DFT results

Ba₃As₂Sb (P6̄2m) / DFT-r2SCAN / formation energy from the elements -1.26 eV per atom
HfTiNbN₃ (P3m1) / BEEF-vdW (remark: doubtful: it includes the strain energy of another functional's geometry) / formation energy from the elements -1.42 eV per atom
ZrAg₂In (Fm3̄m) / BEEF-vdW (remark: doubtful: it includes the strain energy of another functional's geometry) / formation energy from the elements -0.06 eV per atom
VGa2Al8 (P-1) / DFT-PBEsol / formation energy from the elements -0.06 eV per atom